DFT results

compound, system, method, remark, result
aminated monoclinic HfO2(001) with 3.8 × 10¹⁴ cm⁻² bridging NH2 and 3.8 × 10¹⁴ cm⁻² bridging OH, "reaction MoOCl4 → MoOCl3* + Cl*, slab cell with a surface area of 1.06 nm²", r2SCAN+rVV10, not checked against measurements; the slab has a lower form, ΔE_rxn (separated reactants → adsorbed products) -1.74 eV
clean TiN(100) surface, "tricarbonyl(trimethylenemethane)ruthenium adsorbed on a full inhibitor layer of phenylphosphonic acid (bound by PhPO3H2 → PC6H6O3* + ½ H2; 4.5 per nm²), less one molecule per cell,, 10 Pa gas pressure, 1.78 nm² cell", transition-state theory on optB88-vdW//r2SCAN+rVV10, not checked against measurements; with estimated vibrations, "log10 θ_eq of the intact molecule at 250 °C, neglecting reactions -7.4"
bare Ru(0001) surface, "tricarbonyl(trimethylenemethane)ruthenium adsorbed on a full inhibitor layer of 1,2-ethanedithiol (bound by ethanedithiol → C2H5S2* + ½ H2; 3.2 per nm²), less one molecule per cell,, slab cell with a surface area of 1.57 nm²", r2SCAN+rVV10, "the inhibitors move aside, over an unknown barrier", "nearest-neighbour distance from the molecule's C to surface Ru 2.07 Å; vertical position of the precursor's Ru atom relative to the topmost non-hydrogen atom of the unperturbed layer, positive above -1.1 Å; net QTAIM (Bader) charge of the adsorbed species -1.70 e"
bare W(110) surface, "tricarbonyl(trimethylenemethane)ruthenium adsorbed on a full inhibitor layer of butanethiol (bound by BuSH → C4H9S* + ½ H2; 6.1 per nm²), less one molecule per cell,, 10 Pa gas pressure, 1.48 nm² cell", transition-state theory on optB88-vdW//r2SCAN+rVV10, not checked against measurements; the reference layer relaxed to a lower form; with estimated vibrations, "log10 θ_eq of the intact molecule at 250 °C, neglecting reactions -7.3"
bare Cu(111) surface, "reaction [C6H12BO2]* + HfCl4 → Cl* + [C6H12BO2]HfCl3* at a full inhibitor layer of pinacolborane (bound by HBpin → BC6H12O2* + ½ H2; 2.7 per nm²), 10 Pa gas pressure, 1.48 nm² cell", transition-state theory on r2SCAN+rVV10, "not checked against measurements; from a constrained structure, not a true saddle; the top may be a constrained point on the way into the layer; with estimated vibrations", "activation energy of the reaction from the adsorbed state, from the local Arrhenius slope at 250 °C 1.52 eV; log₁₀ of the Arrhenius prefactor for the surface reaction starting from the adsorbed state, in s⁻¹, at 250 °C 13.1; log10(k/s⁻¹) from the adsorbed state at 250 °C -1.6; log10 of the backward rate constant (s⁻¹) at 250 °C 1.3; log10 of the forward rate per site in s⁻¹ at 250 °C, ignoring the reverse reaction -11.6"
amorphous SiO2 with 4.1×10¹⁴ OH/cm², "reaction O-[C3H9Si]* + Al(iBu)3 → O-Al(iBu)2* + [C3H9Si]iBu (Al(iBu)3 = triisobutylaluminium) at a full inhibitor layer of (dimethylamino)trimethylsilane (bound by SiMe3(NMe2) + H* → SiC3H9* + C2H7N; 2.8 per nm²), slab cell with a surface area of 1.45 nm²", ωB97M-V//r2SCAN+rVV10, not checked against measurements; one patch of a glass that a learned potential made; the slab has a lower form, ΔE_rxn (separated reactants → adsorbed products) -0.90 eV; overall energy change of reaction from isolated reactants to isolated products -0.63 eV